Computed values

rev-vdW-DF2 run on adsorbed Si atom on the Pd(100) surface, Si coverage 1.6 atoms/nm², lowest-energy site finished: vibrational frequency of Si in the fixed host (lowest of three modes) = 206 cm⁻¹, vibrational frequency of Si in the fixed host (middle of three modes) = 361 cm⁻¹, vibrational frequency of Si in the fixed host (highest of three modes) = 361 cm⁻¹
rev-vdW-DF2 run on adsorbed Si atom on the Ru(10-10) surface, Si coverage 1.4 atoms/nm², lowest-energy site finished: vibrational frequency of Si in the fixed host (lowest of three modes) = 145 cm⁻¹, vibrational frequency of Si in the fixed host (middle of three modes) = 230 cm⁻¹, vibrational frequency of Si in the fixed host (highest of three modes) = 309 cm⁻¹